First-principles data

compound	case	theory	strain energy per atom [meV per atom]	average in-plane stress (σ_xx + σ_yy)/2 (tensile > 0) [GPa]
thiospinel CuIr2S4	(001) biaxial strain, ε_∥ = -4.5%, ε_⊥ = 0	PET-OMAD-S (machine-learned potential)	65.31	-15.80